Calculated properties

When Ca4AsS2Cl (I4/mmm, tetragonal) is calculated with r2SCAN with spin–orbit coupling, the band gap E_g including spin-orbit coupling (r2SCAN) is 1.67 eV.
When PdRh5Ti3 (P63/mcm, hexagonal) is calculated with r2SCAN meta-GGA, the orbital-resolved DOS at E_F for Ti 3d (eV⁻¹ per Ti atom) is 0.62, the orbital-resolved DOS at E_F for Rh 4d (eV⁻¹ per Rh atom) is 0.53 and the orbital-resolved DOS at E_F for Pd 4d (eV⁻¹ per Pd atom) is 0.22.
When Pt5Co3 (P4/mmm, tetragonal) is calculated with r2SCAN meta-GGA (remark: metallic, and in good metals electrons carry most of the heat), the electronic contribution to the thermal conductivity (WF law, PBEsol, 300 K) is 160 W m-1 K-1, the Pugh ratio (K/G) is 2.43, the longitudinal wave velocity is 4.63 km/s, the transverse sound velocity is 2.39 km/s, the average acoustic velocity is 2.67 km/s, the Debye temperature (Θ_D) is 331 K and the minimum phonon thermal conductivity is 0.91 W m-1 K-1.
When MnO5P (C2/c, monoclinic) is calculated with r2SCAN+U, the band-gap shift per unit pressure is -24.8 meV/GPa, the calculated dE_g/d ln V is 1.75 eV, the calculated volume deformation potential of the minimum direct band gap is 1.48 eV, the normalized volume derivative of the magnetic moment, (V/M)(dM/dV) is 0.31 and the modulus of hydrostatic compression is 70.6 GPa.
We ran r2SCAN meta-GGA on RhNi2W (Pmmn, orthorhombic) and found that its density of states at the Fermi level is 0.90 per eV per atom.
When Rb2MgMnBr6 (R-3m) is calculated with r2SCAN+U+rVV10, the effective mass of electrons is 0.52 m_0.
We ran r2SCAN meta-GGA on half-Heusler BiPdDy and found that its distance between the nearest dysprosium and palladium atoms is 2.89 Å and its distance between the nearest palladium and bismuth atoms is 2.89 Å.
We ran r2SCAN meta-GGA on Ba2Ru3O9 (I23) and found that its barium electric field gradient (V_zz) is 23.7 ×10²¹ V/m², its quadrupole asymmetry parameter for barium is 0.00, its magnitude of the Ba quadrupole coupling constant is 135 MHz, its frequency of the uppermost Ba NQR line is 67.5 MHz, its ruthenium electric field gradient (V_zz) is 3.80 ×10²¹ V/m² and its quadrupole asymmetry parameter for ruthenium is 0.48.
When ScTa5C5 (C2/m) is calculated with r2SCAN meta-GGA, the mean Bader charge on scandium atoms is 1.70 e, the mean Bader charge on tantalum atoms is 1.65 e and the mean Bader charge on carbon atoms is -1.99 e.
When Bi7Sm3 (Immm, orthorhombic) is calculated with r2SCAN+rVV10, the nearest-neighbour spacing d(Bi–Bi) is 3.17 Å and the distance between the nearest samarium and bismuth atoms is 3.23 Å.
When Zn3Ni (Pm-3m, cubic) is calculated with r2SCAN meta-GGA, the mean atomic volume is 12.6 Å3/atom.
When CrSc2Tl3Se6 (C2/m, monoclinic) is calculated with r2SCAN+rVV10, the effective mass of electrons is 2.30 m_0.
We ran r2SCAN+U on Er2Mn2O7 (Fd-3m) and found that its number of electrons in occupied 5d states per Er atom is 1.1, its band center ε_5d − E_VBM of occupied Er states is -2.99 eV, its number of electrons in occupied 3d states per Mn atom is 4.7, its band center ε_3d − E_VBM of occupied Mn states is -3.62 eV, its number of electrons in occupied 2p states per O atom is 4.9 and its band center ε_2p − E_VBM of occupied O states is -2.40 eV.
When CrMgCaNaSi4O12 (C2, monoclinic) is calculated with r2SCAN+U shifted to the HSE06 gap, the static refractive index n(0) is 1.68, the electronic part of the relative permittivity (ε_el) is 2.83, the optical constant n at 589 nm is 1.70, the long-wavelength birefringence is 0.031, the birefringence at 589 nm is 0.033 and the Abbe coefficient is 64.
We ran r2SCAN meta-GGA on Ga3InCu4Ca2 (P-4m2, tetragonal) and found that its mean atomic volume is 18.3 Å3/atom.
We ran r2SCAN+U on PuRb2Br6 (Fm-3m, cubic) and found that its distance between the nearest plutonium and bromine atoms is 2.75 Å and its distance between the nearest rubidium and bromine atoms is 3.88 Å.
When Ni4GeP (Pnma, orthorhombic) is calculated with r2SCAN meta-GGA, the number of electrons in occupied 3d states per Ni atom is 8.9, the centroid of the occupied Ni 3d PDOS (E_F = 0) is -2.68 eV, the number of electrons in occupied 4s states per Ge atom is 1.5, the centroid of the occupied Ge 4s PDOS (E_F = 0) is -10.17 eV, the number of electrons in occupied 4p states per Ge atom is 3.2 and the centroid of the occupied Ge 4p PDOS (E_F = 0) is -4.74 eV.
When PuIBrCl (Imm2, orthorhombic) is calculated with r2SCAN+rVV10, the E_hull is 64 meV/atom, the cohesive energy of the solid is 3.88 eV/atom, the mass per unit volume is 5.50 g/cc and the heat of formation with spin-orbit effects included is -1.862 eV/atom.
When Mn2LaBaSe5 (P4/mmm, tetragonal) is calculated with r2SCAN+rVV10, the formation enthalpy is -1.57 eV/atom.
We ran r2SCAN meta-GGA on Co2ScBC (Cmcm, orthorhombic) and found that its L* value is 78, its a* is -1, its b* value is 4 and its CIELAB chroma C* is 4.
When KBaFe2Br8 (P1) is calculated with r2SCAN+U+rVV10, the calculated E_g^dir is 1.81 eV.
We ran r2SCAN meta-GGA on CaMnAl9 (P63/mmc) and found that its magnitude of the Mn quadrupole coupling constant is 21.8 MHz and its frequency of the uppermost Mn NQR line is 6.55 MHz.
When PdRb2BrCl3 (Amm2, orthorhombic) is calculated with r2SCAN+rVV10, the elastic tensor component C44 is 11.2 GPa, the elastic tensor component C55 is 10.3 GPa and the elastic tensor component C66 is 10.0 GPa.
We ran r2SCAN meta-GGA on Mg2InSi (P21/m) and found that its indium electric field gradient (V_zz) is -8.77 ×10²¹ V/m², its quadrupole asymmetry parameter for indium is 0.41, its magnitude of the In quadrupole coupling constant is 164 MHz, its frequency of the uppermost In NQR line is 26.9 MHz, its silicon electric field gradient (V_zz) is -1.12 ×10²¹ V/m² and its quadrupole asymmetry parameter for silicon is 0.70.